Computed values

At the LAK on r2SCAN geometries level, an O atom (bonded to 2 Ga and 1 Zn at 1.83 to 1.94 Å) (the higher in coupling of 2 such) in amorphous In-Ga-Zn oxide (In:Ga:Zn = 3:1:2) (defect-free, quenched sample 4) (remark: such values missed their lab check; a learned potential made the glass) shows an electric quadrupole coupling constant C_Q of the O-17 nucleus of 5.24 MHz.